DFT results

crystal; space group; case; functional; net spin on the atom (in its Voronoi cell) [electrons]
diamond cubic Si; Fd-3m; Sn on Si's site next to Zn on Si's site, charge -1, spin 1/2, about C3v symmetry, nucleus: Si with 4 Si at 2.35 to 2.36 Å, 5.99 Å from the atom with the most spin, mean of 3 alike; DD-PBE0 on HSE06 geometries; 0.013